Within PBEsol, Mg2RuIn2Ga (C2/m, no. 12) (remark: doubtful: the cell and its end members may not have kept one structure) is found to have an energy of mixing from Mg2RuGa3 and Mg2RuIn3 in the R-3m structure of 19.46 meV/atom.